Computed values

| crystal | case | method | remark | IR intensity gained per cell (single-line equivalent at equal height) [km/mol] |
|---|---|---|---|---|
| adsorbate-free Ru(0001) | gain peak (mostly the antisymmetric deformation of CH3 bonded to N; the 3rd highest in wavenumber of 3 such) in the infrared difference spectrum (after less before, reacting groups only, field normal to the surface, 20 cm-1 line width) of the step Hf(NMe2)4 → Hf(NMe2)3* + NMe2*, supercell cross-section 1.0 nm² | r²SCAN+rVV10 | not checked against measurements; the product may have lower forms | 1.6 |
| clean Ge(001)-2×1 | gain peak (mostly the antisymmetric As-H stretch of AsH2 bonded to Ge) in the infrared difference spectrum (after less before, reacting groups only, field normal to the surface, 20 cm-1 line width) of the step AsH3(g) → AsH2* + H* (at the two atoms of one dimer (bare Ge and bare Ge)), 2.6 nm² cell | r²SCAN+rVV10 | not checked against measurements; the product may have lower forms | 4.4 |
| otherwise hydrogen-saturated 2×1 silicon (001) surface | gain peak (mostly the antisymmetric Ge-H stretch of GeH3 bonded to Ge) in the infrared difference spectrum (after less before, reacting groups only, field normal to the surface, 20 cm-1 line width) of the step GeH4(g) → GeH3* + H* (at the two atoms of one dimer (bare Ge and bare Ge)), supercell cross-section 2.4 nm² | r²SCAN+rVV10 | not checked against measurements; the product may have lower forms | 24 |
| clean (-111) surface of HfO2 in the monoclinic phase | gain peak (mostly the rock of CH3 bonded to N; the lower in wavenumber of 2 such) in the infrared difference spectrum (after less before, reacting groups only, field normal to the surface, 20 cm-1 line width) of the step SiMe3(NMe2) → SiMe3* + NMe2*, supercell cross-section 1.3 nm² | r²SCAN+rVV10 | not checked against measurements; the product may have lower forms | 3.3 |
| β-Si3N4(0001) with 6.0 NH2 and 6.0 NH per nm² | gain peak (mostly the N-H stretch of hydrogen-bonded NH2 bonded to Si; the higher in wavenumber of 2 such) in the infrared difference spectrum (after less before, reacting groups only, field normal to the surface, 20 cm-1 line width) of the step N-Hf(NH2)(NMe2)2* + NH3 → N-Hf(NH2)2(NMe2)* + HNMe2 (earlier: Hf(NMe2)4 binds at N-H and loses NMe2 as HNMe2, then NH3 replaces the grafted group's NMe2 with NH2, releasing HNMe2), 1.5 nm² cell | r²SCAN+rVV10 | not checked against measurements; the product may have lower forms | 5.9 |